Simulation summary

tetragonal Ba2GaTaO6 in P4/mmm
functional: DFT-r2SCAN
remark: without LO-TO splitting
highest optical phonon frequency at Γ: 707 1/cm

Ta2AsP in Imm2, +0.5% uniaxial strain along [010]
functional: r2SCAN+rVV10
theoretical Eg: 0.0 eV